{"compound": "Mn₃CrHf₂", "space_group": "R3̄m, rhombohedral", "system": "+1.5% strain along the [11̄00] axis, no transverse cell relaxation", "method": "r2SCAN+rVV10", "remark": "doubtful", "density of states within about 0.2 eV of the Fermi level [states/eV per atom]": 0.644, "spin polarisation near the Fermi level [%]": 0.86, "largest spin moment on one atom [μB]": 2.834}
{"compound": "Au₂VZr₅", "space_group": "P4̄m2, tetragonal", "method": "r²SCAN", "remark": "not the ground state", "density of states within about 0.2 eV of the Fermi level [states/eV per atom]": 0.720, "spin polarisation near the Fermi level [%]": -9.00, "largest spin moment on one atom [μB]": 2.352}
{"compound": "Ba₂LiNS", "space_group": "P4/mmm, tetragonal", "method": "LDA", "density of states within about 0.2 eV of the Fermi level [states/eV per atom]": 0.193}
{"compound": "GaRh₇", "space_group": "Fm3̄m, cubic", "method": "HSE06", "density of states within about 0.2 eV of the Fermi level [states/eV per atom]": 0.805}
{"compound": "LaGe₅", "space_group": "Immm, orthorhombic", "system": "under biaxial strain of +2.25% in the (100) plane", "method": "r2SCAN+SOC", "density of states within about 0.2 eV of the Fermi level [states/eV per atom]": 0.411, "energy relative to the unstrained cell [meV/atom]": 9.754, "mean in-plane stress, positive in tension [GPa]": 3.127}
{"compound": "ruthenium sesquisilicide", "space_group": "I4/mmm, tetragonal", "method": "HSE06", "density of states within about 0.2 eV of the Fermi level [states/eV per atom]": 0.221, "spin polarisation near the Fermi level [%]": 45.97, "largest spin moment on one atom [μB]": 0.726}
{"compound": "Zn₄Cu₂Rh", "space_group": "I4/mmm, tetragonal", "system": "at the lattice parameters of RhPt₂Zn₄", "method": "AM05", "density of states within about 0.2 eV of the Fermi level [states/eV per atom]": 0.305}
{"compound": "Al₂RhNi", "space_group": "R3m, rhombohedral", "system": "at the lattice parameters of NiAgAl₂", "method": "HSE12s+SOC", "density of states within about 0.2 eV of the Fermi level [states/eV per atom]": 0.410, "mean Fermi velocity [10⁵ m/s]": 5.553}
{"compound": "ZnRu₂La₂", "space_group": "Immm, orthorhombic", "method": "r²SCAN", "density of states within about 0.2 eV of the Fermi level [states/eV per atom]": 0.557}
{"compound": "Ga₂AuAlBa", "space_group": "Imm2, orthorhombic", "method": "r²SCAN", "density of states within about 0.2 eV of the Fermi level [states/eV per atom]": 0.381, "Drude plasma energy (mean over directions) [eV]": 5.180, "resistivity times mean free path, ρλ (mean over directions) [10⁻¹⁶ Ω m²]": 14.48}
{"compound": "AuPdCa₂", "space_group": "Amm2, orthorhombic", "method": "rSCAN", "density of states within about 0.2 eV of the Fermi level [states/eV per atom]": 0.389, "mean Fermi velocity [10⁵ m/s]": 5.888}
{"compound": "ZnAu₄Li₃", "space_group": "P4/mmm, tetragonal", "method": "rSCAN", "density of states within about 0.2 eV of the Fermi level [states/eV per atom]": 0.247}